Simulation summary

cubic (H3O)SbF6 (I213, No. 199) was studied in r2SCAN+rVV10, where its 5s-projected electron count per Sb site in the occupied bands equals 0.6, its antimony 5s band centre (filled states only, valence band top at zero) equals -6.70 eV, its 5p-projected electron count per Sb site in the occupied bands equals 0.8, its antimony 5p band centre (filled states only, valence band top at zero) equals -3.47 eV, its 2p-projected electron count per O site in the occupied bands equals 4.9 and its oxygen 2p band centre (filled states only, valence band top at zero) equals -4.12 eV.
Within r2SCAN, orthorhombic Sc2TiNi4Si4 (Immm, No. 71) is found to have a resistivity–mean free path product along the worst axis of 27.3 ×10⁻¹⁶ Ω m².